Simulation summary

Task: estimate the rev-vdW-DF2 result for InAlBN3 [P3m1, #156].
Answer: V/N 10.3 Å3/atom

Q: What does DFT-PBE give for ordered PbS0.2Se0.8 [I4/mmm, #139] (-2.25% (110) biaxial strain)?
A: The V/N is 28.6 Å3/atom.